With r²SCAN, we obtain for LaNiBC (P4/nmm) a net magnetic moment μ of 0.00 μ_B/atom.